Simulation summary

Compound, Method, Minimum optical phonon frequency ω_min at the Γ point (imaginary modes negative) [cm⁻¹]
α-Bi2Se3, PBE+D3(BJ), 43.59